{"compound": "MgGd₂La₂CaSi₂O₁₂", "space_group": "No. 142", "method": "HSE06", "calculated band gap [eV]": 4.5}
{"compound": "Ta3V10S24", "space_group": "Cm", "method": "HSE06", "calculated band gap [eV]": 0.7}